| Formula | Symmetry | Case | Method | Surface energy [J/m2] |
|---|---|---|---|---|
| SbTe2 | P-3m1 | (11-21) surface | r2SCAN+rVV10 | 0.27 |
| BiGa7Se20 | Cm | (100) surface | r2SCAN+rVV10 | 0.17 |
| NiCuAl | P-3m1 | (11-20) facet, nonmagnetic calculation | r2SCAN | 1.76 |
| Ta2Cr2C3 | C2/m | (31-1) surface | r2SCAN | 1.95 |
| Sn2Nb2O7 | C2/m | (010) surface | r2SCAN | 0.17 |
| TiMoIr6 | Fm-3m | (110) facet | r2SCAN | 3.26 |
| Ba2SiSe2S2 | P21/m | (10-2) facet | r2SCAN+rVV10 | 0.51 |
| Zr2Au3Al4 | Cmce | (101) facet | r2SCAN | 1.46 |